DFT results

Q: What does DFT (PBEsol) give for Ta2AsPO10 in C2?
A: The E_mix (ref. TaPO₅ and TaAsO₅, both C2/c) is 4.648 meV/atom.